DFT results

reaction Si₃H₈* + I* → SiH₃SiH₂SiH₂* + HI* on Mo/Si-terminated tetragonal MoSi₂(110) / rev-vdW-DF2 (remark: this method missed its lab check; an adsorbate has partly split) / activation barrier from the separately adsorbed reactants 1.10 eV
MoO₂Br₂* + Si* → MoO₂Br* + SiBr* on Si-terminated Mo₃Si(110) with a Si precoverage of 17.7 per nm², 1.35 nm² cell / RPBE//rev-vdW-DF2 (remark: the surface itself rearranges; an adsorbed state may be short-lived; the layer rearranges into a higher form than its reference, and a lower one may exist; the search may have missed a lower arrangement of the layer; a lower path, on which other bonds change too, may exist; a lower minimum lies just before the saddle) / activation barrier from the separately adsorbed reactants 0.88 eV
the reaction Ti(CH3)Cl3* + AlCl2* → Ti(CH3)Cl2* + AlCl3* on Al-terminated Al3Ti(110) / RPBE//rev-vdW-DF2 / activation barrier from the separately adsorbed reactants 0.42 eV
reaction HfCpCl3* + H* → HfCl3* + CpH* on Hf/N-terminated HfN(100) / r2SCAN+rVV10//rev-vdW-DF2 (remark: the same calculation in rev-vdW-DF2 missed its lab check; the saddle is only one stage's, and another may be higher; DFT didn't follow the whole path) / activation barrier from the separately adsorbed reactants 1.71 eV
reaction HfCpCl3* + H* → HfCpCl2* + HCl* on Si-terminated HfSi(210) (axes b < c < a) / rev-vdW-DF2 (remark: this method missed its lab check; a reactant or product has no intact minimum) / activation barrier from the separately adsorbed reactants 2.00 eV
the reaction Rh(EtCp)(cod)* + O* → Rh(cod)* + cyclo[C(CH2CH3)(O)CHCHCHCH]* on Rh(111) precovered with 7.6 O per nm², 1.57 nm² cell, cod: 1,5-cyclooctadiene / r2SCAN+rVV10//rev-vdW-DF2 (remark: the same calculation in rev-vdW-DF2 missed its lab check on clean surfaces' barriers; includes a transfer of charge that depends on the cell, and is probably overstated; the layer has a lower arrangement that the search missed; the barrier may be too high, as the path starts above the reactants' lowest state; the layer rearranges into a higher form than its reference, and a lower one may exist; the search may have missed a lower arrangement of the layer; the barrier may be too low, as DFT didn't follow the whole path; a lower path may have been missed; DFT didn't follow the whole path; the slab's lower magnetic state isn't used) / activation barrier from the separately adsorbed reactants 2.39 eV
reaction Ir(Me-amd)(CO)2* + O* → Ir(CH3NC(CH3)NCH2)(CO)2* + OH* on Ir(111) precovered with 7.4 O per nm², 1.61 nm² cell, Me-amd: N,N'-dimethylacetamidinate / RPBE//rev-vdW-DF2 / activation barrier from the separately adsorbed reactants 0.56 eV
reaction Mo(CH2CHCH2)Cp(CO)2* + O* → Mo(cyclo[CCHCHCHCH])(CH2CHCH2)(CO)2* + OH* on Mo(321) precovered with 10.8 O per nm², 1.67 nm² cell / optB88-vdW//rev-vdW-DF2 (remark: the same calculation in rev-vdW-DF2 missed its lab check on clean surfaces' barriers; an adsorbed state may be short-lived; it may split as it lands) / activation barrier from the separately adsorbed reactants 2.01 eV
the reaction H2O* + O* → 2 OH* on Si-terminated NbSi2(10-12) precovered with 13.7 O per nm², 1.53 nm² cell / r2SCAN+rVV10//rev-vdW-DF2 (remark: the same calculation in rev-vdW-DF2 missed its lab check on clean surfaces' barriers; the surface itself rearranges; the layer rearranges into a lower form than its reference; the layer rearranges into a higher form than its reference, and a lower one may exist; the layer has a lower arrangement that the search missed; may include a further rebuilding of the surface; the barrier may be too low, as DFT didn't follow the whole path) / activation barrier from the separately adsorbed reactants 0.06 eV
reaction Zr(CH3)* + H* → Zr* + CH4* on Al-terminated D023-ZrAl3(110) / r2SCAN+rVV10//rev-vdW-DF2 (remark: the same calculation in rev-vdW-DF2 missed its lab check; the saddle is only one stage's, and another may be higher; a lower minimum lies just before the saddle; DFT didn't follow the whole path) / activation barrier from the separately adsorbed reactants 0.51 eV
conversion of adsorbed Pt(CH₂CHCH₂)₂ and adsorbed oxygen into adsorbed Pt(CH₂CHCH₂) and adsorbed CH₂CH(CH₂)O on Pt(111) / r2SCAN+rVV10//rev-vdW-DF2 (remark: the same calculation in rev-vdW-DF2 missed its lab check; a much lower path may exist; only an estimate, as no saddle converged) / activation barrier from the separately adsorbed reactants 2.61 eV
reaction Ru(dmbd)(CO)3* + O* → Ru(CH3C(CH)C(CH2)CH3)(CO)3* + OH* on Ru(10-15), dmbd: 2,3-dimethylbutadiene / rev-vdW-DF2 (remark: this method missed its lab check; the barrier may be far too high, as the path may not begin at the reactant's lowest pose) / activation barrier from the separately adsorbed reactants 1.70 eV
reaction Ni(EtCp)2* + H* → Ni(EtCp)* + EtCpH* on Ni(111), EtCpH: 1-ethylcyclopentadiene / RPBE//rev-vdW-DF2 (remark: the path may rise further; only an estimate, as no saddle converged) / activation barrier from the separately adsorbed reactants 0.63 eV
reaction ZrBr* + H* → Zr* + HBr* on Si-terminated ZrSi2(021) (axes c < a < b) / RPBE//rev-vdW-DF2 (remark: the path's real top is probably higher; probably too high; only an estimate, as no saddle converged; the top lies below the separated reactants or products) / activation barrier from the separately adsorbed reactants 2.57 eV
reaction Ni(Me-amd)* + H* → Ni* + HMe-amd* on Al-terminated Ni2Al3(10-11), HMe-amd: N,N'-dimethylacetamidine, Me-amd: N,N'-dimethylacetamidinate / RPBE//rev-vdW-DF2 / activation barrier from the separately adsorbed reactants 1.98 eV
the reaction Al(N(CH3)2)2* + CuCl* → Al(N(CH3)2)2Cl* + Cu* on Al/Cu-terminated η2-CuAl(001) (axes b < c < a) / rev-vdW-DF2 (remark: this method missed its lab check) / activation barrier from the separately adsorbed reactants 1.06 eV